At the HSE06-D3(BJ) on r2SCAN+rVV10 geometries level, monolayer BN on a polar monolayer of CuInP2Se6 (√7×√7 on 1×1 cells, rotated by 19°, the polar layer strained to fit, the polar layer's dipole away from BN, which lies on its side without the Cu) (remark: not checked against measurements) shows a change in electrostatic potential from the vacuum below to the vacuum above of -0.231 V.
According to HSE06-D3(BJ) on r2SCAN+rVV10 geometries, a MoS$_{2}$ monolayer on a polar single-layer CuInP$_{2}$S$_{6}$ substrate (2×2 overlayer on a 1×1 polar substrate strained to fit, Cu side up, substrate P↑ (toward MoS$_{2}$)) (remark: not checked against measurements) has a change in electrostatic potential from the vacuum below to the vacuum above of 0.495 V.